DFT results

Task: estimate the LAK result for B11 TiCu (r2SCAN structure).
Answer: G/A (ballistic) across (001) 0.434 ×10¹⁵ S/m², G/A (ballistic) across (100) 0.703 ×10¹⁵ S/m², G/A (ballistic) across (110) 0.672 ×10¹⁵ S/m², G/A (ballistic) across (101) 0.668 ×10¹⁵ S/m² and G/A (ballistic) across (111) 0.652 ×10¹⁵ S/m²

Q: What does HSE give for MnP-type RhSb (r2SCAN structure, axes b < a < c)?
A: The G/A (ballistic) across (001) is 0.347 ×10¹⁵ S/m², the G/A (ballistic) across (100) is 0.336 ×10¹⁵ S/m², the G/A (ballistic) across (010) is 0.378 ×10¹⁵ S/m², the G/A (ballistic) across (110) is 0.377 ×10¹⁵ S/m², the G/A (ballistic) across (101) is 0.362 ×10¹⁵ S/m² and the G/A (ballistic) across (011) is 0.381 ×10¹⁵ S/m².

Q: What does GGA-PBEsol give for B2 RhZn (r2SCAN structure)?
A: The G/A (ballistic) across (001) is 1.06 ×10¹⁵ S/m², the G/A (ballistic) across (110) is 1.02 ×10¹⁵ S/m² and the G/A (ballistic) across (111) is 1.03 ×10¹⁵ S/m².

Task: estimate the GGA-PBEsol result for pyrite-type CuSe2 (r2SCAN structure).
Answer: G/A (ballistic) across (001) 0.472 ×10¹⁵ S/m², G/A (ballistic) across (110) 0.486 ×10¹⁵ S/m² and G/A (ballistic) across (111) 0.507 ×10¹⁵ S/m²

Q: What does HSE give for YAuSi (P6_3/mmc) (r2SCAN structure)?
A: The G/A (ballistic) across (0001) is 0.364 ×10¹⁵ S/m², the G/A (ballistic) across (10-10) is 0.319 ×10¹⁵ S/m², the G/A (ballistic) across (11-20) is 0.314 ×10¹⁵ S/m² and the G/A (ballistic) across (10-11) is 0.328 ×10¹⁵ S/m².

Task: estimate the LAK result for HfGa2 (I4_1/amd) (r2SCAN structure).
Answer: G/A (ballistic) across (001) 0.292 ×10¹⁵ S/m², G/A (ballistic) across (100) 0.444 ×10¹⁵ S/m², G/A (ballistic) across (110) 0.455 ×10¹⁵ S/m², G/A (ballistic) across (101) 0.440 ×10¹⁵ S/m² and G/A (ballistic) across (111) 0.453 ×10¹⁵ S/m²

Task: estimate the GGA-PBEsol result for TiBe12 (I4/mmm) (r2SCAN structure).
Answer: G/A (ballistic) across (001) 0.796 ×10¹⁵ S/m², G/A (ballistic) across (100) 0.479 ×10¹⁵ S/m², G/A (ballistic) across (110) 0.506 ×10¹⁵ S/m², G/A (ballistic) across (101) 0.742 ×10¹⁵ S/m² and G/A (ballistic) across (111) 0.707 ×10¹⁵ S/m²

Task: estimate the r²SCAN + spin-orbit coupling result for ZrOsSi (Pnma) (r2SCAN structure, axes b < a < c) (remark: it has a gap, or nearly one, in some functional, so may be no metal).
Answer: G/A (ballistic) across (001) 0.0505 ×10¹⁵ S/m², G/A (ballistic) across (100) 0.0453 ×10¹⁵ S/m², G/A (ballistic) across (010) 0.0432 ×10¹⁵ S/m², G/A (ballistic) across (110) 0.0452 ×10¹⁵ S/m², G/A (ballistic) across (101) 0.0530 ×10¹⁵ S/m² and G/A (ballistic) across (011) 0.0496 ×10¹⁵ S/m²

Task: estimate the LAK result for YPtSi (Pnma) (r2SCAN structure, axes b < a < c).
Answer: G/A (ballistic) across (111) 0.512 ×10¹⁵ S/m²

Q: What does LAK give for Cu3Au-type Zr3In (r2SCAN structure)?
A: The G/A (ballistic) across (001) is 0.502 ×10¹⁵ S/m², the G/A (ballistic) across (110) is 0.506 ×10¹⁵ S/m² and the G/A (ballistic) across (111) is 0.489 ×10¹⁵ S/m².

Task: estimate the r²SCAN result for BaIn (Cmcm) (r2SCAN structure, axes c < a < b).
Answer: G/A (ballistic) across (111) 0.128 ×10¹⁵ S/m²

Q: What does HSE give for LuOs2 (P63/mmc) (remark: not checked against measurements)?
A: The G/A (ballistic) across (0001) is 0.864 ×10¹⁵ S/m², the G/A (ballistic) across (10-10) is 0.483 ×10¹⁵ S/m², the G/A (ballistic) across (11-20) is 0.495 ×10¹⁵ S/m², the G/A (ballistic) across (10-11) is 0.631 ×10¹⁵ S/m² and the direction-averaged specific Sharvin conductance is 0.660 ×10¹⁵ S/m².

Task: estimate the LAK result for Hf2PbC MAX phase (r2SCAN structure).
Answer: G/A (ballistic) across (0001) 0.259 ×10¹⁵ S/m², G/A (ballistic) across (10-10) 0.675 ×10¹⁵ S/m², G/A (ballistic) across (11-20) 0.680 ×10¹⁵ S/m² and G/A (ballistic) across (10-11) 0.667 ×10¹⁵ S/m²

Q: What does GGA-PBEsol give for CsCl-type CaHg (Pm-3m) (r2SCAN structure)?
A: The G/A (ballistic) across (001) is 0.596 ×10¹⁵ S/m², the G/A (ballistic) across (110) is 0.709 ×10¹⁵ S/m² and the G/A (ballistic) across (111) is 0.773 ×10¹⁵ S/m².

Q: What does r²SCAN + spin-orbit coupling give for Nb2OsB2 (P4/mnc) (r2SCAN structure)?
A: The G/A (ballistic) across (001) is 0.396 ×10¹⁵ S/m², the G/A (ballistic) across (100) is 0.348 ×10¹⁵ S/m², the G/A (ballistic) across (110) is 0.346 ×10¹⁵ S/m², the G/A (ballistic) across (101) is 0.385 ×10¹⁵ S/m² and the G/A (ballistic) across (111) is 0.375 ×10¹⁵ S/m².

Task: estimate the GGA-PBEsol result for WTe2 (Pmn21) (r2SCAN structure, axes a < b < c) (remark: without dispersion, so weakly bound layers or chains may lie too far apart; its Fermi surface is small, so slight doping could change this greatly).
Answer: G/A (ballistic) across (001) 0.0208 ×10¹⁵ S/m², G/A (ballistic) across (100) 0.0512 ×10¹⁵ S/m², G/A (ballistic) across (010) 0.0627 ×10¹⁵ S/m², G/A (ballistic) across (110) 0.0537 ×10¹⁵ S/m², G/A (ballistic) across (101) 0.0502 ×10¹⁵ S/m² and G/A (ballistic) across (011) 0.0584 ×10¹⁵ S/m²